DFT results

aqueous oxidation of the Si-H bond of Si-H at a corner of a ten-atom cage cut from silicon and capped with H, as on a (111) face (a cluster model of silicon) by peracetic acid with HF, 3 further explicit waters, etchant at 1 mol/L, its parts already together, one-step oxidation | ωB97M-V/SMD//B3LYP-D4 (remark: this method missed its lab check) | ΔE_elec of the reactant complex vs. separated reactants: -31.2 kJ/mol | electronic energy of the transition state relative to the separated reactants (Si-O forms, H-O forms, Si-H breaks, O-O breaks and 2 H transfers): 87.1 kJ/mol | electronic energy of the exit-channel complex relative to the separated-reactant asymptote: -448.1 kJ/mol
N dangling bond + H, backed by two Si, near the interface of Si3N4 on polar Al0.25Ga0.75N faces, 4.6 Å into the amorphous Si3N4 from interface 2, the N face, (000-1), of Al0.25Ga0.75N against Si3N4 | HSE06 hybrid DFT (remark: one site in one model; shallow levels aren't counted; a lower structure may be missing) | charge state stable throughout the band gap of Al0.25Ga0.75N: 0.00 e